{"formula": "monoclinic hafnium(IV) oxide", "case": "O-site vacancy next to Sn on the Hf site, in its lowest form at each charge", "xc": "r2SCAN meta-GGA", "remark": "not checked against measurements", "Ω_rel for q = -1 with E_F at the valence-band maximum [Å³]": 5.8, "relaxation volume ΔV_rel of the -1 charge state, Fermi energy at the conduction band edge [Å³]": 4.9}
{"formula": "monoclinic AuAl", "sg": "#11", "case": "Au on the Al site, the 2e Al site whose nearest neighbor is Au at 2.59 Å, cell with β = 92°", "xc": "r2SCAN meta-GGA", "relaxation volume in a 240-site supercell [Å³]": 3.4, "nearest defect atom–Al distance [angstrom]": 2.72, "Au defect-atom offset from the site center, Δr [angstrom]": 0.09, "QTAIM charge of the Au defect atom [e]": -0.57}
{"formula": "cuprite red copper oxide", "case": "N on the O site, in its lowest form at each charge", "xc": "r2SCAN meta-GGA", "remark": "not checked against measurements", "Ω_rel for q = +1 with E_F at the valence-band maximum [Å³]": -1.4, "relaxation volume ΔV_rel of the +1 charge state, Fermi energy at the conduction band edge [Å³]": 1.6}
{"formula": "V", "sg": "Im-3m", "case": "interstitial C, most stable site, C next to 6 V", "xc": "r2SCAN meta-GGA", "remark": "run without spin, though r2SCAN would give the crystal moments; rough, from a coarse k-mesh", "relaxation volume ΔV_rel [Å³]": 7.3}
{"formula": "3C-gallium monophosphide", "case": "P-site vacancy next to N on the P site, in its lowest form at each charge", "xc": "r2SCAN meta-GGA", "remark": "not checked against measurements", "Ω_rel for q = -1 with E_F at the valence-band maximum [Å³]": -40.2, "relaxation volume ΔV_rel of the -1 charge state, Fermi energy at the conduction band edge [Å³]": -37.1, "minimum dE_f/dε over defect orientations for biaxial tensile strain in the (001) plane, q = -1, E_F at the VBM [meV/%]": 148, "upper bound over defect orientations of the formation energy change per unit tensile biaxial strain in the (001) plane, charge -1, Fermi level at VBM [meV/%]": 444, "rate of change of the formation energy with uniaxial-stress tensile strain along [110], q = -1, Fermi energy at the valence band edge, lowest value over orientations [meV/%]": 60, "max. dE_f/dε over orientations (uniaxial stress ∥ [110], tensile ε > 0, q = -1, E_F = E_VBM) [meV/%]": 219}
{"formula": "L12 scandium trialuminide", "case": "S on the Al site", "xc": "RPBE", "remark": "not checked against measurements", "relaxation volume ΔV_rel [Å³]": 3.0, "minimum dE_f/dε over defect orientations for biaxial tensile strain in the (001) plane [meV/%]": -63, "biaxial strain coefficient of the defect formation energy ((001) plane, tensile positive), highest value over all orientations [meV/%]": 53, "strain derivative of the defect formation energy for uniaxial stress along [100] (tensile strain positive), minimum over defect orientations [meV/%]": -74, "rate of change of the formation energy with uniaxial-stress tensile strain along [100], highest value over orientations [meV/%]": 22}
{"formula": "alpha-quartz GeO2", "sg": "P3121", "case": "B on Ge's site, in its lowest form at each charge", "xc": "r2SCAN meta-GGA", "remark": "not checked against measurements", "Ω_rel for q = -1 with E_F at the valence-band maximum [Å³]": -18.4, "relaxation volume ΔV_rel of the -1 charge state, Fermi energy at the conduction band edge [Å³]": -25.1, "∂E^f/∂ε_biax, (001) plane, tensile ε > 0, q = -1, E_F = VBM [meV/%]": 44, "rate of change of the formation energy with uniaxial-stress tensile strain along [100], q = -1, Fermi energy at the valence band edge, lowest value over orientations [meV/%]": -2, "max. dE_f/dε over orientations (uniaxial stress ∥ [100], tensile ε > 0, q = -1, E_F = E_VBM) [meV/%]": 24}
{"formula": "monoclinic ordered Hf₀.₅Zr₀.₅O₂", "sg": "#7", "case": "H in an interstitial position, an ordered alloy, in its lowest form at each charge", "xc": "HSE06 hybrid DFT", "remark": "not checked against measurements", "Ω_rel for q = -1 with E_F at the valence-band maximum [Å³]": 2.8, "relaxation volume ΔV_rel of the -1 charge state, Fermi energy at the conduction band edge [Å³]": 1.1, "∂E^f/∂ε_biax, (001) plane, tensile ε > 0, q = -1, E_F = VBM [meV/%]": -19, "strain sensitivity of the charged-state formation energy at the VBM, q = -1, uniaxial tensile stress along [100], signed per unit tensile strain [meV/%]": 44}
{"formula": "hexagonal lanthanum sesquioxide", "case": "Sn on the La site, in its lowest form at each charge", "xc": "DD-r²SCAN", "remark": "not checked against measurements", "Ω_rel for q = +1 with E_F at the valence-band maximum [Å³]": -2.7, "relaxation volume ΔV_rel of the +1 charge state, Fermi energy at the conduction band edge [Å³]": -2.2, "∂E^f/∂ε_biax, (001) plane, tensile ε > 0, q = +1, E_F = VBM [meV/%]": 171, "rate of change of the formation energy with uniaxial-stress tensile strain along [100], q = +1, Fermi energy at the valence band edge, lowest value over orientations [meV/%]": 33, "max. dE_f/dε over orientations (uniaxial stress ∥ [100], tensile ε > 0, q = +1, E_F = E_VBM) [meV/%]": 33}
{"formula": "orthorhombic dinickel silicide", "sg": "#62", "case": "Ni interstitial, Ni-Ni dumbbell on Ni's site, oriented about ⟨001⟩", "xc": "r2SCAN meta-GGA", "relaxation volume in a 144-site supercell [Å³]": 16.4, "Q_Bader(Ni_i) [e]": -0.93}
{"formula": "cubic yttrium sesquioxide", "sg": "#206", "case": "Y-site vacancy next to N on the O site, in its lowest form at each charge", "xc": "DD-r²SCAN", "remark": "not checked against measurements", "Ω_rel for q = +1 with E_F at the valence-band maximum [Å³]": -0.4, "relaxation volume ΔV_rel of the +1 charge state, Fermi energy at the conduction band edge [Å³]": 4.3}
{"formula": "Si", "sg": "Fd-3m", "case": "Pb on Si's site at the extrinsic stacking fault on (111), charge 0", "xc": "r²SCAN (VASP)", "relaxation volume Ω_rel in the bulk-like region distant from the fault [Å³]": 14.2}